DFT results

According to DFT-r2SCAN, orthorhombic BaYSi4 [Pbam] has a barium electric field gradient (V_zz) of 2.67 ×10²¹ V/m², an electric field gradient asymmetry η at the barium nucleus of 0.15, a magnitude of C_Q(Ba) of 15.2 MHz, a frequency of the uppermost Ba NQR line of 7.65 MHz, an yttrium electric field gradient (V_zz) of 1.36 ×10²¹ V/m² and an electric field gradient asymmetry η at the yttrium nucleus of 0.79.